transition-state theory on r2SCAN+rVV10 gives HfCl4 adsorbed on a full inhibitor layer of trimethoxy(phenyl)silane (bound by SiPh(OMe)3 + H* → SiC8H11O2* + CH4O; 2.1 per nm²) on amorphous SiO2 with 4.1×10¹⁴ OH/cm² (supercell area 1.45 nm², p_gas = 10 Pa) (remark: not checked against measurements; one patch of a glass that a learned potential made; the slab has a lower form; with estimated vibrations) a log10 of the equilibrium fractional coverage by the intact molecule, ignoring reactions (250 °C) of -0.6.